Task: estimate the r2SCAN meta-GGA result for MgCdS₂ [Cm, monoclinic] (remark: signs depend on the cell's orientation).
Answer: e11 -0.32 C/m², e12 0.14 C/m², e13 0.18 C/m², e15 -0.12 C/m², e24 0.26 C/m² and e26 0.13 C/m²

Task: estimate the r2SCAN meta-GGA result for Ba₂PrSbO₆ [R-3, rhombohedral] (remark: without LO-TO splitting).
Answer: highest optical phonon frequency at Γ 735 cm^-1

Task: estimate the PBEsol with spin–orbit coupling result for TaMoN [P4/nmm, tetragonal].
Answer: ΔSC 0.043 meV, relative spread of the superconducting gap 250 %, London penetration depth λL 42 nm, coherence length ξ 2800 nm, renormalized Sommerfeld coefficient γ0(1 + λep) 2.1 mJ/(K² mol of formula units) and total density of states at EF (spin up + spin down) 0.22 per eV per atom

Q: What does r2SCAN meta-GGA give for YAl2N3 [Cmc21] (remark: signs depend on the cell's orientation)?
A: The e15 is 0.53 C/m², the e24 is 0.37 C/m², the e31 is 0.97 C/m², the e32 is 0.72 C/m² and the e33 is -1.65 C/m².

Q: What does r²SCAN with spin–orbit coupling give for CaAg₂O₄ [I4₁/a, tetragonal] (remark: The undoped crystal's own electrons and holes change the coefficient by 10 μV/K or more up to 10¹⁸ per cm³ at 900 K, and the second set's often at heavier doping and lower temperature too. Those values hang on the gap, and on giving electrons and holes the same relaxation time. r2SCAN usually makes a gap too narrow. HSE06 gives these bands a gap of 2.48 eV)?
A: The S_undoped(900 K) is -452 μV K⁻¹.

Task: estimate the r2SCAN meta-GGA result for LaAuOS [Cmme, orthorhombic] (T/K = 300).
Answer: phonon thermal conductivity (κph) 4.0 W/(m·K), isotopically pure κph 4.1 W/(m·K), lattice contribution to the thermal conductivity with 100 nm grains 3.0 W/(m·K), lattice thermal diffusivity 2.1 mm²/s, constant-volume heat capacity 1.92 MJ/(m³ K) and mode-heat-capacity-weighted average anharmonic linewidth as a percentage of frequency 2.7

Task: estimate the r2SCAN meta-GGA result for tetragonal In₂S₃.
Answer: average longitudinal optical (LO) phonon energy 36 meV

Task: estimate the r²SCAN+rVV10 result for RbMnSb [P4/nmm] (remark: without LO-TO splitting).
Answer: highest optical phonon frequency at Γ 194 cm^-1

Q: What does r2SCAN meta-GGA give for La₄O₄SeS₂ [Amm2, orthorhombic]?
A: The shortest S–S distance is 2.16 Å, the NN La–O separation is 2.34 Å and the NN La–Se separation is 3.19 Å.

Task: estimate the r²SCAN+rVV10 result for W₃MoS₈ [P-6m2, hexagonal].
Answer: pressure derivative of the highest mode frequency 2.6 cm-1/GPa, mode Grüneisen parameter γ(ω_max) 0.23, minimum mode Grüneisen parameter for frequencies at or above 50 cm-1 0.19 and bulk modulus B 41 GPa

Task: estimate the r2SCAN meta-GGA result for YIn(PO₄)₂ [I-4m2, tetragonal] (remark: signs depend on the cell's orientation).
Answer: Pockels tensor component r51 -0.39 pm/V and Pockels tensor component r13 0.15 pm/V

Q: What does r2SCAN meta-GGA give for Co₃CuN [Pm-3m, cubic]?
A: The 1D u_rms(Co) at 0 K is 0.040 Å, the 1D u_rms(Cu) at 0 K is 0.043 Å and the 1D u_rms(N) at 0 K is 0.047 Å.